Q: What does hybrid DFT (HSE06) give for SmNiSb (space group F-43m) (remark: 4f levels left out)?
A: The computed E_gap is 0.5 eV.